HISS run on F_O in low-density a-InGaZnO4 (5.24 g/cm³), at an O site originally bonded to Ga at 1.82 Å, In at 2.15 Å, In at 2.19 Å (remark: a learned potential made the glass; not checked against measurements; one site in one model; includes a lasting rearrangement of the glass) finished: (+1/−1) CTL below the CBM = -0.42 eV